Computed values

gas-phase electron-impact dissociative ionization e + WOBr3 → WBr3⁺ + O + 2e by PBE0-D3(BJ)//ωB97X-D3(BJ) (remark: not checked against measurements; a ground state's spin is unsure) -> thermochemical threshold energy at 0 K 14.84 eV
hexagonal Ga1 N1 [#186], Sn replacing Ga at an edge-type threading dislocation with an a-type Burgers vector, Burgers vector 1/3⟨11-20⟩, line along [0001], glide plane (1-100), core structure: 5/7 ring, one defect per 10.4 Å of line by HSE06 on r²SCAN geometries (remark: the same calculation in r2SCAN missed its lab check in Si) -> binding energy to the dislocation (positive if they attract, Fermi level 1.6 eV above the valence band) 0.56 eV, binding energy to the dislocation (positive if they attract, Fermi level 2.8 eV above the valence band) 1.73 eV
hexagonal Co [#194], cleavage fracture on a (0001) plane decorated with As_Co substitutional defects, As areal density 4.78 nm⁻², i.e. 1 per 4 in-plane primitive cells, uncharged cell, interlayer spacing 1.98 Å at the cut by GGA-PBEsol (remark: this method missed its lab check) -> change in the relaxed work of separation per As atom (its segregation energy from the crystal to the new surface, negative if it embrittles) -1.38 eV, relative change in the relaxed work of separation (from the pure crystal's) -20.8 %
gas-phase reaction Si(NHtBu)(OMe)3 → Si(NH2)(OMe)3 + Me2C=CH2 by PBE0-D3(BJ) (remark: not checked against measurements) -> activation enthalpy at 298 K (one step) 284.6 kJ/mol, activation entropy at 298 K and 1 bar (one step) 9 J/(mol K)
amorphous SiO$_2$ with a methylated surface, used as a model of SiOCH, having 2.8 Si-CH$_3$ and 1.4 OH per square nanometer, tricarbonyl(trimethylenemethane)ruthenium adsorbed on a full inhibitor layer of butyltrihydroxysilane (bound by Si(nBu)(OH)3 → SiC4H11O3* + H*; 2.8 per nm²), 1.45 nm² supercell by r²SCAN+rVV10 (remark: one patch of a glass that a learned potential made; the slab may have a lower form) -> shortest distance from the molecule's O to an inhibitor's H 2.60 Å, height of the precursor's Ru above the undisturbed layer's top heavy atom 0.4 Å, net Bader charge of the adsorbed molecule -0.01 e
vapor-phase elimination of atomic H from C$_2$H$_3$Cl to give CH$_2$CCl, parent molecule: chloroethylene by B2GP-PLYP-D3(BJ)//ωB97X-D3(BJ) (remark: not checked against measurements) -> bond dissociation energy at 0 K 4.56 eV
elementary step C5H6* → C5H5* + H* on the Al/Ni-terminated (110) surface of NiAl by harmonic transition-state theory on RPBE//rev-vdW-DF2 (remark: the reactant is unbound in this method, so this means little) -> log10 of the forward rate constant in s⁻¹ (200 °C) 10.9, log10 of the forward rate constant in s⁻¹ (300 °C) 11.6, log10 of the forward rate constant in s⁻¹ (400 °C) 12.1
near-interface dangling-bond defect on a Si atom bonded to two other Si atoms and one O, in La-doped HfO$_2$/SiO$_2$ on (001) silicon, 0.5 Å into the Si from interface 1, the upper (001) face of Si against SiO2, total charge 0, reaction: Si• + H2 → Si-H + H by RPBE + transition-state theory with a kT/h prefactor (remark: one path at one site in one model; the released atom ends up bonded, not free; may include a change elsewhere in the stack; the same calculation in HSE06 missed its lab check) -> log10 of the zero-point-corrected forward rate per second (at 125 °C) 1.3, log10 of the zero-point-corrected forward rate per second (at 400 °C) 6.3